We ran transition-state theory on PBE0-D3(BJ) on the gas-phase reaction La(NEtMe)3 + NH3 → La(NH2)(NEtMe)2 + HNEtMe (remark: not checked against measurements; the saddle lies below the separated products; the reactants first form a complex; the barrier from the reactants' complex may be much higher; at the collision or kT/h limit) and found that its log10 of the rate per molecule in s⁻¹ at a co-reactant partial pressure of 100 Pa and 200 °C is 7.0.

We ran transition-state theory on PBE0-D3(BJ) on the gas-phase reaction TiCl4 + H2 → TiHCl3 + HCl (remark: not checked against measurements; the saddle lies below the separated products) and found that its log10 of the rate per molecule in s⁻¹ at a co-reactant partial pressure of 100 Pa and 200 °C is -13.0, its log10 of the rate per molecule in s⁻¹ at a co-reactant partial pressure of 100 Pa and 300 °C is -9.9 and its log10 of the rate per molecule in s⁻¹ at a co-reactant partial pressure of 100 Pa and 400 °C is -7.7.